Computed values

Co2NiIrAl4 (Pmm2, No. 25) / DFT-r2SCAN / magnetic moment per atom 0.19 Bohr magnetons per atom
LaVS4 (I4_1/a, No. 88) / DFT-PBEsol / VRH shear modulus G 14.00 GPa / aggregate Young's modulus Y (VRH) 39.27 GPa / elastic stiffness coefficient c11 89.42 GPa / elastic stiffness coefficient c12 55.20 GPa / elastic stiffness coefficient c13 55.49 GPa
C12H16CdN2S8 (C2/m, No. 12), +1.6% biaxial strain parallel to (010), zero out-of-plane strain / DFT (LDA) (remark: doubtful) / harmonic mean of the directional hole effective masses 3.139 mₑ
Pt7In (Fm-3m, No. 225) / DFT-PBEsol (remark: doubtful) / density of states N(E) averaged over approximately EF ± 0.2 eV 1.103 states/eV per atom
Sc7Ni2Te2 (Imm2), +3% uniaxial strain along [100] / AM05 / density of states N(E) averaged over approximately EF ± 0.4 eV 1.015 states/eV per atom
LaYbSe2S (Cmc21), +1.5% uniaxial strain along [010] / DFT-HSE06 / longest Se bond length in the first coordination shell 2.955 Å / average lateral strain -0.452 %
Cr3Al4 (I4/mmm), -2.4% biaxial strain in the (001) plane / SCAN / density of states N(E) averaged over approximately EF ± 0.2 eV 0.322 states/eV per atom / spin polarization near the Fermi level -12.85 % / maximum local spin moment 2.293 μ_B / strain-induced change in total energy 13.24 meV/atom / average in-plane stress (tensile positive) -6.876 GPa
keatite (SiO2) (P43212), -4.5% uniaxial strain along [110] / DFT-PBEsol (remark: doubtful) / harmonic mean of the directional hole effective masses 2.666 mₑ